Calculated properties

Formula & Symmetry & Method & E$_f$ [eV/atom] \\
\hline
ordered Sn$_{0.5}$Ge$_{0.5}$Si$_4$C & Cm, #8 & PBEsol & 0.38 \\